[r²SCAN] CuNiTe (#216), (001)-plane biaxial strain: -1%: volume per atom = 16.4 Å3/atom
[BEEF-vdW] YAl5 (#123): volume per atom = 19.1 Å3/atom
[HSE06] Cu3Zn (P4/mmm): volume per atom = 12.5 Å3/atom
[r²SCAN] Ba2O8I3Br (C2): volume per atom = 21.0 Å3/atom